Calculated properties

r2SCAN+rVV10 run on Mg3Zn2CdO6 (P31m), Cu substituting for Zn, substituted fraction x = 1/6 finished: net magnetic moment of the simulation cell (spin only) = 1 Bohr magnetons, highest spin moment of any atom = 0.634 Bohr magnetons
r2SCAN run on RbNaHI (P4mm), Te substituting for I, 25% Te finished: net magnetic moment of the simulation cell (spin only) = 1 Bohr magnetons, highest spin moment of any atom = 0.401 Bohr magnetons
PBEsol run on potassium chloride, neutral Cl vacancy, cell size N_atoms = 32 (remark: doubtful) finished: net magnetic moment of the simulation cell (spin only) = 0.993 Bohr magnetons
r2SCAN run on α-iron, neutral N interstitial, cell size N_atoms = 32 (remark: doubtful: two programs disagree under PBEsol) finished: net magnetic moment of the simulation cell (spin only) = 82.05 Bohr magnetons, highest spin moment of any atom = 2.741 Bohr magnetons
WC run on A-type yttria, N substituting for O (6-fold site), with 16.7% nitrogen finished: net magnetic moment of the simulation cell (spin only) = 1 Bohr magnetons, highest spin moment of any atom = 0.369 Bohr magnetons
BLYP run on chalcopyrite copper gallium diselenide (I-42d), Ni substituting for Cu, substituted fraction x = 1/8 finished: net magnetic moment of the simulation cell (spin only) = 1.074 Bohr magnetons, highest spin moment of any atom = 0.776 Bohr magnetons
LDA run on Zn2NCl (P3m1), C substituting for N, (0001) biaxial strain ε∥ = +2% (ordered-cell indexing), 11.1% C (remark: doubtful: the moment doesn't fit the electron count, so bands are partly filled on this k-mesh) finished: net magnetic moment of the simulation cell (spin only) = 0.556 Bohr magnetons, highest spin moment of any atom = 0.171 Bohr magnetons
PBEsol run on RbThCuS3 (Cmcm), neutral H interstitial, 36-atom cell finished: net magnetic moment of the simulation cell (spin only) = 1 Bohr magnetons, highest spin moment of any atom = 0.328 Bohr magnetons
PBEsol run on InGaAsP (Pmm2), neutral Ga-on-As antisite (next to 4 Ga), 24-atom cell (remark: doubtful) finished: net magnetic moment of the simulation cell (spin only) = 0.469 Bohr magnetons, highest spin moment of any atom = 0.050 Bohr magnetons
PBE+D3(BJ) run on In3GaSe3S (P3m1), Sn substituting for In (next to 1 In and 3 S), (0001) biaxial strain ε∥ = -2% (ordered-cell indexing), 8.33% Sn (remark: doubtful) finished: net magnetic moment of the simulation cell (spin only) = 0.111 Bohr magnetons, highest spin moment of any atom = 0.018 Bohr magnetons
PBE run on barium zirconate (P4/mmm), Cl substituting for O (site 1 of 2), doped with 5.56% chlorine and biaxially strained by +1.5% in the (001) plane (remark: doubtful) finished: net magnetic moment of the simulation cell (spin only) = 0.210 Bohr magnetons, highest spin moment of any atom = 0.028 Bohr magnetons
PBE run on In5AlP6 (P-4m2), neutral P vacancy (site 2 of 3), 24-atom cell (remark: doubtful: the moment doesn't fit the electron count, so bands are partly filled on this k-mesh) finished: net magnetic moment of the simulation cell (spin only) = 0.846 Bohr magnetons, highest spin moment of any atom = 0.132 Bohr magnetons
PBEsol run on Ga5BAs6 (P3m1), neutral Li interstitial, cell size N_atoms = 48 (remark: doubtful) finished: net magnetic moment of the simulation cell (spin only) = 1 Bohr magnetons
PBE run on In3GaAl2N6 (P3m1), C substituting for N (site 4 of 6), substituted fraction x = 1/18 (remark: doubtful) finished: net magnetic moment of the simulation cell (spin only) = 0.107 Bohr magnetons, highest spin moment of any atom = 0.052 Bohr magnetons
PBE run on In3AlP2As2 (R3m), Ge substituting for As (next to 3 Al and 1 In), with 12.5% germanium (remark: doubtful) finished: net magnetic moment of the simulation cell (spin only) = 0.347 Bohr magnetons, highest spin moment of any atom = 0.040 Bohr magnetons
PBEsol+U run on B3 zinc oxide, neutral Zn vacancy, cell size N_atoms = 32 finished: net magnetic moment of the simulation cell (spin only) = 2 Bohr magnetons, highest spin moment of any atom = 0.281 Bohr magnetons
PBE run on ScZnInO4 (Imma), Mn substituting for Sc, substituted fraction x = 1/4 finished: net magnetic moment of the simulation cell (spin only) = 3.999 Bohr magnetons, highest spin moment of any atom = 3.640 Bohr magnetons
PBE run on In3P2As (P3m1), neutral As vacancy, cell size N_atoms = 24 (remark: doubtful: the moment doesn't fit the electron count, so bands are partly filled on this k-mesh) finished: net magnetic moment of the simulation cell (spin only) = 0.543 Bohr magnetons, highest spin moment of any atom = 0.055 Bohr magnetons
PBE run on SnGe2N4 (Imma), C substituting for N (next to 3 Ge and 1 Sn), substituted fraction x = 1/16 finished: net magnetic moment of the simulation cell (spin only) = 1 Bohr magnetons, highest spin moment of any atom = 0.164 Bohr magnetons
LAK run on In3AlP3Sb (Amm2), neutral Al on the Sb site, cell size N_atoms = 32 (remark: doubtful: the moment doesn't fit the electron count, so bands are partly filled on this k-mesh) finished: net magnetic moment of the simulation cell (spin only) = 1.222 Bohr magnetons, highest spin moment of any atom = 0.097 Bohr magnetons
r2SCAN run on In2AsP (P3m1), Fe substituting for In (next to 1 As and 3 P), 1 in 18 finished: net magnetic moment of the simulation cell (spin only) = 5.003 Bohr magnetons, highest spin moment of any atom = 3.607 Bohr magnetons
PBE run on ordered Sn0.5Si0.5O2 (C2221), P substituting for O (site 1 of 2), with 12.5% phosphorus finished: net magnetic moment of the simulation cell (spin only) = 1 Bohr magnetons, highest spin moment of any atom = 0.931 Bohr magnetons
r2SCAN+rVV10 run on GeSi3 (P3m1), neutral Si vacancy (site 6 of 12), 48-atom cell (remark: doubtful) finished: net magnetic moment of the simulation cell (spin only) = 0.217 Bohr magnetons, highest spin moment of any atom = 0.030 Bohr magnetons
PBE run on Bi3SbSe3Te3, As substituting for Se (next to 3 Bi) in a sheet, substituted fraction x = 1/6 (remark: doubtful: the moment doesn't fit the electron count, so bands are partly filled on this k-mesh) finished: net magnetic moment of the simulation cell (spin only) = 0.776 Bohr magnetons, highest spin moment of any atom = 0.103 Bohr magnetons
LDA run on MoSTe (P-3m1), neutral Mo vacancy (next to 6 S), cell size N_atoms = 36 (remark: doubtful) finished: net magnetic moment of the simulation cell (spin only) = 0.299 Bohr magnetons, highest spin moment of any atom = 0.040 Bohr magnetons
PBE run on MoCoSi (F-43m), neutral H interstitial, 24-atom cell finished: net magnetic moment of the simulation cell (spin only) = 4.016 Bohr magnetons
PBE run on ordered Mg0.5Zn0.5F2 (Cmmm), neutral Zn vacancy, biaxially strained by -2% in the (001) plane (tetragonal {001}), cell of 24 atoms finished: net magnetic moment of the simulation cell (spin only) = 2 Bohr magnetons, highest spin moment of any atom = 0.300 Bohr magnetons
r2SCAN run on TiSiC2 (R3m), In substituting for Si, substituted fraction x = 1/7 (remark: doubtful) finished: net magnetic moment of the simulation cell (spin only) = 1 Bohr magnetons
WC run on spherocobaltite (cobalt carbonate), B substituting for C, with 12.5% boron (remark: not the ground state) finished: net magnetic moment of the simulation cell (spin only) = 25 Bohr magnetons, highest spin moment of any atom = 2.615 Bohr magnetons
r2SCAN run on ordered InP0.2As0.8 (Cm), neutral As vacancy (site 3 of 4), cell size N_atoms = 30 (remark: doubtful) finished: net magnetic moment of the simulation cell (spin only) = 0.110 Bohr magnetons, highest spin moment of any atom = 0.016 Bohr magnetons
PBEsol run on In2GaAl2P5 (Cm), neutral Al self-interstitial, cell size N_atoms = 30 (remark: doubtful) finished: net magnetic moment of the simulation cell (spin only) = 0.235 Bohr magnetons, highest spin moment of any atom = 0.008 Bohr magnetons
r2SCAN+rVV10 run on CrFeO3 (R-3), neutral Fe on the Cr site, cell size N_atoms = 40 finished: net magnetic moment of the simulation cell (spin only) = 14 Bohr magnetons, highest spin moment of any atom = 3.773 Bohr magnetons